First-principles data

formula	symmetry	case	method	remark	result
orthorhombic CuGaSiO4	I2_12_12_1	substitutional Ge impurity at the Si site, 1 in every 4 substituted	GGA-PBEsol	-	calculated gap between filled and empty levels 0.151 eV
hexagonal HfPdNiAl(11-20) surface	P-6m2	thickness t = 6.2 Å	r2SCAN meta-GGA	-	surface energy 2.1 J/m2
cubic RuPdGa2(110) surface	Fm-3m	thickness t = 4.3 Å	r2SCAN+SOC	-	density of states within about 0.2 eV of the Fermi level 0.559 states/eV per atom
YLF (LiYF4)	-	(001) facet, thickness t = 10.7 Å	r2SCAN meta-GGA	-	surface energy 0.8 J/m2
cubic Nb4InTe4Se4	F-43m	neutral Nb vacancy defect, 52-atom simulation cell	GGA-PBEsol	doubtful: the cells may differ in a second way, such as a distortion that only some of them made, so their differences needn't come from the stated change	density of states within about 0.4 eV of the Fermi level 0.576 states/eV per atom
Au4Ag7	P-6m2	Cd substituting for Au (11-fold site), 1 in 16	HSE06 hybrid DFT	-	substitution energy -0.1 eV
cubic AgCu4In	F-43m	neutral Ag-on-Cu antisite defect, supercell size: 24 atoms, reference: pure elements	HSE06 hybrid DFT	doubtful: it includes the strain energy of another functional's geometry	formation energy 0.6 eV
rhombohedral Hf2Mn3Fe	R-3m	substitutional Mg impurity at the Mn site, 1 in every 12 substituted	r2SCAN meta-GGA	doubtful	substitution energy 0.5 eV
Ca3Ir2Ga	R-3c	neutral Ir vacancy, 24-atom cell, from the pure elements	DFT-LDA	doubtful: it includes the strain energy of another functional's geometry	formation energy 1.2 eV
AgZn4	C2/m	(110) surface, 10.5 Å film	r2SCAN+D4	-	work function 4.3 eV
orthorhombic Cu2CdGeSe2Te2	Fmm2	-	r2SCAN meta-GGA	-	density of states within about 0.4 eV of the Fermi level 0.095 states/eV per atom
tetragonal Sr2PtH4	I4/mmm	neutral interstitial Pt, 35-atom simulation cell	r2SCAN meta-GGA	-	largest shift of a host atom 1.096 Å
BaIn2O4	P21/m	Ga substituting for In (site 1 of 2), 1 in 8	r2SCAN meta-GGA	-	substitution energy 0.0 eV
monoclinic La2GaN3	C2/c	-	r2SCAN+D3(BJ)-ATM+SOC	-	volume 15 Å³/atom
monoclinic SnGe11	C2	substitutional Sb impurity at the Ge site (site 4 of 6), 1 in every 22 substituted	HSE06 hybrid DFT	-	calculated widest gap near the Fermi level 0.491 eV; calculated gap between filled and empty levels 0.000 eV
rhombohedral NiRhF6	R-3	-	r2SCAN meta-GGA	-	calculated band gap 0.2 eV
InSeO3F	P21/m	(010) surface, 10.2 Å film	HSE03	-	calculated band gap 3.9 eV
trigonal VTe2	P-3m1	substitutional Ti impurity at the vanadium site, 1 in every 9 substituted	rev-vdW-DF2	-	density of states within about 0.4 eV of the Fermi level 0.799 states/eV per atom; spin polarisation near the Fermi level 26.54 %; net spin moment of the cell 7.532 μB; largest spin moment on one atom 1.027 μB
orthorhombic Sr3CaFe4O12	Amm2	substitutional K impurity at the Sr site (site 3 of 3), 1 in every 6 substituted	OFR2	doubtful: it includes the strain energy of another functional's geometry	substitution energy 4.1 eV
Ca3WN3	P63/m	-	r2SCAN meta-GGA	-	density of states within about 0.4 eV of the Fermi level 0.353 states/eV per atom
tetragonal AuCuIn4	P4/mmm	-	r2SCAN+D4	-	volume 22 Å³/atom
monoclinic Cd3Zn2SSe4	Cm	neutral Zn vacancy defect (site 1 of 2), 30-atom simulation cell	r2SCAN+D3(BJ)-ATM	doubtful: the moment doesn't fit the electron count, so bands are partly filled on this k-mesh	net spin moment of the cell 1 μB; largest spin moment on one atom 0.153 μB
cubic Sc2CoGa	Fm-3m	-	r2SCAN meta-GGA	not the ground state	net magnetic moment 0.3 μB/atom
monoclinic Ta2InSe2S2	Cm	neutral Se-on-In antisite defect, supercell size: 35 atoms, reference: pure elements	r2SCAN meta-GGA	-	formation energy 0.6 eV
rhombohedral Sc4Ir2Pt	R-3m	-	r2SCAN-L	-	density of states within about 0.2 eV of the Fermi level 0.537 states/eV per atom
triclinic Zr7As4	P-1	neutral As vacancy defect (site 3 of 4), 44-atom simulation cell	r2SCAN meta-GGA	-	density of states within about 0.4 eV of the Fermi level 0.678 states/eV per atom
orthorhombic Na2CuAs	Cmcm	-	PET-MAD-S 1.6 (machine-learned potential)	-	formation energy -0.5 eV/atom
monoclinic In3GaAl2As6	Pm	substitutional Ge impurity at the Al site (site 2 of 2), 1 in every 4 substituted	DFT-LDA	doubtful: it includes the strain energy of another functional's geometry	substitution energy 1.5 eV
monoclinic InAlPAs	Cm	neutral Al vacancy defect (next to 1 As and 3 P), 36-atom simulation cell	r2SCAN meta-GGA	-	mean outward shift of the defect site's first shell of neighbours -0.005 Å; largest shift of a host atom 0.239 Å
orthorhombic Ti2VGe6	C222	-	HSE06 hybrid DFT	-	density of states within about 0.2 eV of the Fermi level 0.294 states/eV per atom
PdCu2Al	F-43m	(110) surface, 6.3 Å film	vdW-DF-cx	doubtful	density of states within about 0.2 eV of the Fermi level 0.438 states/eV per atom
Ca5Bi3O12	P-62m	neutral O vacancy (5-fold site), 40-atom cell, from the pure elements	GGA-PBEsol	-	formation energy 1.9 eV